DFT results

compound & case & theory & remark & result \\
\hline
α-cristobalite SiO2(101) with 4.9 single silanols per nm² & reaction O-H* + SiH3Cl → O-SiH3* + HCl (first ligand exchange), 1.63 nm² cell & transition-state theory on RPBE//r²SCAN+rVV10 & r2SCAN+rVV10 missed its lab check on barriers & lg(r/s⁻¹) per vacant site for reaction from the gas phase at 100 °C and 1 Torr -14.2; lg(r/s⁻¹) per vacant site for reaction from the gas phase at 200 °C and 1 Torr -10.9; lg(r/s⁻¹) per vacant site for reaction from the gas phase at 300 °C and 1 Torr -8.8; lg(r/s⁻¹) per vacant site for reaction from the gas phase at 400 °C and 1 Torr -7.3 \\
fluorine-passivated β-Ga$_2$O$_3$(010) with 11.6 fluorine atoms per nm² & ligand transfer F* + SiH4 → H* + SiH3F, which hands H to a top Ga atom (originally bonded to 3 F and 2 O), simulation cell with a 1.37 nm² cross-section parallel to the surface & transition-state theory on ωB97M-V//r²SCAN+rVV10 & r2SCAN+rVV10 missed its lab check on barriers; the surface is metastable, as it has a lower form & lg(r/s⁻¹) per free surface site at 150 °C, starting from the gas at a pressure of 1 Torr 2.7; lg(r/s⁻¹) per free surface site at 250 °C, starting from the gas at a pressure of 1 Torr 2.7; lg(r/s⁻¹) per free surface site at 350 °C, starting from the gas at a pressure of 1 Torr 2.8; log10 k$_{ads}$→TS (s⁻¹) at 150 °C, adsorbed state as reactant 6.4; log10 k$_{ads}$→TS (s⁻¹) at 250 °C, adsorbed state as reactant 7.6; log10 k$_{ads}$→TS (s⁻¹) at 350 °C, adsorbed state as reactant 8.4 \\
slab of Ge(111) whose top-layer atoms are each capped with one H & etch step (*Ge)GeCl3 + H2O(g) → *GeH + GeCl3(OH)(g) (H2O breaking the last Ge-Ge back bond), computational cell spanning 1.25 nm² in the surface plane & transition-state theory on rev-vdW-DF2//r²SCAN+rVV10 & r2SCAN+rVV10 missed its lab check on barriers & log10 of the rate of passage through the TS in s⁻¹ per free site from the gas-phase reactant at 1 Torr and 25 °C -28.6; log10 of the rate of passage through the TS in s⁻¹ per free site from the gas-phase reactant at 1 Torr and 250 °C -15.3; log10 of the rate of passage through the TS in s⁻¹ per free site from the gas-phase reactant at 1 Torr and 600 °C -8.1; log10 of the elementary-step rate constant in s⁻¹ from the adsorbed state at T = 25 °C -23.1; log10 of the elementary-step rate constant in s⁻¹ from the adsorbed state at T = 250 °C -8.6 \\
H-precovered InN(0001) & reaction In(CH3)3(g) + H* → In(CH3)2* + CH4(g) (exchange with a surface group; the molecule's C atom bonds to the surface group's H atom, and the rest of the molecule stays on the surface) at a surface In atom, three-quarters of the surface atoms H-terminated, A = 1.30 nm² per cell & transition-state theory on rev-vdW-DF2//r²SCAN+rVV10 & not checked against measurements; a carrier lies partly on the slab's underside; other bonds change too & log rate (base 10, s⁻¹ per free site) with the gas at 1 Torr as the initial state, at 400 °C -1.3; log rate (base 10, s⁻¹ per free site) with the gas at 1 Torr as the initial state, at 550 °C -1.1; log rate (base 10, s⁻¹ per free site) with the gas at 1 Torr as the initial state, at 700 °C -0.9 \\
H-covered Ge(001)-2×1 & reaction SnH4(g) + H* → SnH3* + H2(g) (exchange with a surface group; the two bonds swap partners) at a surface Sn atom next to Ge, 2.56 nm² cell & transition-state theory on r²SCAN+rVV10 & not checked against measurements & log rate (base 10, s⁻¹ per free site) with the gas at 1 Torr as the initial state, at 300 °C -6.6; log rate (base 10, s⁻¹ per free site) with the gas at 1 Torr as the initial state, at 400 °C -5.1; log rate (base 10, s⁻¹ per free site) with the gas at 1 Torr as the initial state, at 500 °C -4.1; log10 k$_{ads}$→TS (k in s⁻¹) at 300 °C 1.4; log10 k$_{ads}$→TS (k in s⁻¹) at 400 °C 3.0; log10 k$_{ads}$→TS (k in s⁻¹) at 500 °C 4.2 \\
(0001) surface of β-Si$_3$N$_4$ terminated by F (6.0 nm⁻²) and NH (6.0 nm⁻²) & etch step (*N)2(*NH)SiF + COF2(g) → (*N)2SiF2 + *NH(COF) (COF2 breaking the Si-N back bond (to *NH)), computational cell spanning 1.50 nm² in the surface plane & transition-state theory on HSE06-D3(BJ)//r²SCAN+rVV10 with a ωB97M-V cluster correction & r2SCAN+rVV10 missed its lab check on barriers & log10 of the rate of passage through the TS in s⁻¹ per free site from the gas-phase reactant at 1 Torr and 25 °C -43.0; log10 of the rate of passage through the TS in s⁻¹ per free site from the gas-phase reactant at 1 Torr and 250 °C -24.6; log10 of the rate of passage through the TS in s⁻¹ per free site from the gas-phase reactant at 1 Torr and 600 °C -14.7; log10 of the elementary-step rate constant in s⁻¹ from the adsorbed state at T = 25 °C -36.5; log10 of the elementary-step rate constant in s⁻¹ from the adsorbed state at T = 250 °C -16.5; log10 of the elementary-step rate constant in s⁻¹ from the adsorbed state at T = 600 °C -5.9 \\
hydroxylated hexagonal La$_2$O$_3$(0001) at a coverage of 10.0 OH per nm² & reaction O-TiCl3* + H2O → O-TiCl2(OH)* + HCl (co-reactant's ligand exchange; following O-H* + TiCl4 → O-TiCl3* + HCl; the grafted Ti is bonded to one O and two OH of the surface), cell cross-section 1.20 nm² parallel to the surface & transition-state theory on ωB97M-V//r²SCAN+rVV10 & r2SCAN+rVV10 missed its lab check on barriers; the barrier may be largely the molecule's release from another site; the products lie above the transition state & log rate (base 10, s⁻¹ per free site) with the gas at 1 Torr as the initial state, at 200 °C 3.5; log rate (base 10, s⁻¹ per free site) with the gas at 1 Torr as the initial state, at 300 °C 3.4; log rate (base 10, s⁻¹ per free site) with the gas at 1 Torr as the initial state, at 400 °C 3.4; log10 k$_{ads}$→TS (k in s⁻¹) at 100 °C 3.0; log10 k$_{ads}$→TS (k in s⁻¹) at 200 °C 5.3; log10 k$_{ads}$→TS (k in s⁻¹) at 300 °C 6.8 \\
clean Nb(110) slab & etch step CH3F(g) → CH3 (on 3 Nb) + F (on 3 Nb) (CH3F breaking its C-F bond), simulation cell with a 1.23 nm² cross-section parallel to the surface & transition-state theory on RPBE//r²SCAN+rVV10 & not checked against measurements & lg(r/s⁻¹) per free surface site at 25 °C, starting from the gas at a pressure of 1 Torr -7.2; lg(r/s⁻¹) per free surface site at 250 °C, starting from the gas at a pressure of 1 Torr -2.6; lg(r/s⁻¹) per free surface site at 600 °C, starting from the gas at a pressure of 1 Torr 0.1 \\
hydroxylated α-Al2O3(0001), with 15.3 bridging OH per nm² & reaction O-GaMe2* + H2O → O-GaMe(OH)* + CH4 (co-reactant's ligand exchange; following O-H* + GaMe3 → O-GaMe2* + CH4; the grafted Ga is bonded to one O and one OH of the surface), 1.37 nm² cell & transition-state theory on rev-vdW-DF2//r²SCAN+rVV10 & r2SCAN+rVV10 missed its lab check on barriers & lg(r/s⁻¹) per vacant site for reaction from the gas phase at 100 °C and 1 Torr -3.1; lg(r/s⁻¹) per vacant site for reaction from the gas phase at 200 °C and 1 Torr -2.0; lg(r/s⁻¹) per vacant site for reaction from the gas phase at 300 °C and 1 Torr -1.2; lg(r/s⁻¹) per vacant site for reaction from the gas phase at 400 °C and 1 Torr -0.7; log10 surface reaction rate constant (s⁻¹, from the adsorbed state, 100 °C) -0.3; log10 surface reaction rate constant (s⁻¹, from the adsorbed state, 200 °C) 2.6 \\
fluorinated wurtzite ZnO(10-10), with 11.9 F per nm² & ligand transfer F* + MoO2Cl2 → Cl* + MoO2FCl, which hands Cl to a top Zn atom (originally bonded to 4 F and 1 O), 1.34 nm² cell & transition-state theory on RPBE//r²SCAN+rVV10 & r2SCAN+rVV10 missed its lab check on barriers; a lower path may exist; other bonds change too; the surface is metastable, as it has a lower form & lg(r/s⁻¹) per free surface site at 150 °C, starting from the gas at a pressure of 1 Torr -10.5; lg(r/s⁻¹) per free surface site at 250 °C, starting from the gas at a pressure of 1 Torr -8.4; lg(r/s⁻¹) per free surface site at 350 °C, starting from the gas at a pressure of 1 Torr -7.0 \\
otherwise adsorbate-free GaP(110) & reaction PH3(g) + CH3* → PH2* + CH4(g) (exchange with a surface group; the molecule's H atom bonds to the surface group's C atom, and the rest of the molecule stays on the surface) at a surface Ga atom, adsorbate on an adjacent P: H, cell area: 1.25 nm² & transition-state theory on r²SCAN+rVV10 & not checked against measurements & lg(r/s⁻¹) per vacant site for reaction from the gas phase at 400 °C and 1 Torr -0.1; lg(r/s⁻¹) per vacant site for reaction from the gas phase at 550 °C and 1 Torr 0.2; lg(r/s⁻¹) per vacant site for reaction from the gas phase at 700 °C and 1 Torr 0.5; log10 surface reaction rate constant (s⁻¹, from the adsorbed state, 400 °C) 3.9; log10 surface reaction rate constant (s⁻¹, from the adsorbed state, 550 °C) 5.3; log10 surface reaction rate constant (s⁻¹, from the adsorbed state, 700 °C) 6.3 \\
(110) surface of diamond covered with hydrogen except at the reaction site & reaction C2H4(g) → C2H4* (addition to dangling bonds; one C atom bonds to the bare site) at a bare C atom, neighbouring C capped by H, 1.07 nm² simulation cell & transition-state theory on ωB97M-V//r²SCAN+rVV10 & r2SCAN+rVV10 missed its lab check on barriers & log rate (base 10, s⁻¹ per free site) with the gas at 1 Torr as the initial state, at 700 °C -0.8; log rate (base 10, s⁻¹ per free site) with the gas at 1 Torr as the initial state, at 900 °C -0.2; log rate (base 10, s⁻¹ per free site) with the gas at 1 Torr as the initial state, at 1100 °C 0.2 \\
GaN (10$\bar{1}$0) surface, otherwise clean & reaction NH3(g) + Cl* → NH2* + HCl(g) (exchange with a surface group; the molecule's H atom bonds to the surface group's Cl atom, and the rest of the molecule stays on the surface) at a surface Ga atom, neighbouring N capped by H, 1.32 nm² simulation cell & transition-state theory on ωB97M-V//r²SCAN+rVV10 & not checked against measurements; a higher saddle may lie on the way; the barrier may be largely the molecule's release from another site; the products lie above the transition state & log rate (base 10, s⁻¹ per free site) with the gas at 1 Torr as the initial state, at 700 °C -3.1; log rate (base 10, s⁻¹ per free site) with the gas at 1 Torr as the initial state, at 900 °C -2.1; log rate (base 10, s⁻¹ per free site) with the gas at 1 Torr as the initial state, at 1100 °C -1.3; log10 k$_{ads}$→TS (k in s⁻¹) at 700 °C -1.1; log10 k$_{ads}$→TS (k in s⁻¹) at 900 °C 1.5; log10 k$_{ads}$→TS (k in s⁻¹) at 1100 °C 3.3 \\
hydroxylated TiO$_2$ (anatase) (001), 4.7 terminal OH/nm^2 & reaction O-H* + TiBr4 → O-TiBr3* + HBr (first ligand exchange), cell cross-section 1.28 nm² parallel to the surface & transition-state theory on r²SCAN+rVV10 & this method missed its lab check on barriers; a lower path may exist & log rate (base 10, s⁻¹ per free site) with the gas at 1 Torr as the initial state, at 100 °C 2.3; log rate (base 10, s⁻¹ per free site) with the gas at 1 Torr as the initial state, at 200 °C 1.8; log rate (base 10, s⁻¹ per free site) with the gas at 1 Torr as the initial state, at 300 °C 1.6; log rate (base 10, s⁻¹ per free site) with the gas at 1 Torr as the initial state, at 400 °C 1.4 \\
MoO$_3$(010) (α phase, bare surface) & ligand transfer O* + WOF4 → O-WOF3* + F*, which hands F to a top Mo atom (originally bonded to 6 O), simulation cell with a 1.29 nm² cross-section parallel to the surface & transition-state theory on r²SCAN+rVV10 & not checked against measurements; a higher saddle may lie on the way; a lower path may exist; the slab may be too thin & lg(r/s⁻¹) per free surface site at 150 °C, starting from the gas at a pressure of 1 Torr -5.4; lg(r/s⁻¹) per free surface site at 250 °C, starting from the gas at a pressure of 1 Torr -4.4; lg(r/s⁻¹) per free surface site at 350 °C, starting from the gas at a pressure of 1 Torr -3.7; log10 k$_{ads}$→TS (s⁻¹) at 150 °C, adsorbed state as reactant -0.5; log10 k$_{ads}$→TS (s⁻¹) at 250 °C, adsorbed state as reactant 1.9; log10 k$_{ads}$→TS (s⁻¹) at 350 °C, adsorbed state as reactant 3.5 \\
adatom-reconstructed clean Si(111)-2×2 & reaction SiH2Br2(g) → SiH2Br* + Br* (dissociative adsorption; SiH2Br goes to the Si rest atom and Br to the Si adatom) at an adatom and the nearest rest atom (bare Si and bare Si), cell cross-section 1.54 nm² parallel to the surface & transition-state theory on rev-vdW-DF2//r²SCAN+rVV10 & r2SCAN+rVV10 missed its lab check on barriers; a lower path may exist & log rate (base 10, s⁻¹ per free site) with the gas at 1 Torr as the initial state, at 400 °C 2.0; log rate (base 10, s⁻¹ per free site) with the gas at 1 Torr as the initial state, at 600 °C 1.9; log rate (base 10, s⁻¹ per free site) with the gas at 1 Torr as the initial state, at 800 °C 1.9; log rate (base 10, s⁻¹ per free site) with the gas at 1 Torr as the initial state, at 1000 °C 1.9; log10 k$_{ads}$→TS (k in s⁻¹) at 400 °C 10.0; log10 k$_{ads}$→TS (k in s⁻¹) at 600 °C 10.6 \\